Calculated properties

La2MgNi4As3 in P-4m2, no. 115 by r²SCAN => electrons per atom (filled shells, La 5d) 2.4, band centre from the Fermi level (filled shells, La 5d) -2.78 eV, electrons per atom (filled shells, La 4f) 0.2, band centre from the Fermi level (filled shells, La 4f) -1.91 eV, electrons per atom (filled shells, Ni 3d) 8.9, band centre from the Fermi level (filled shells, Ni 3d) -1.83 eV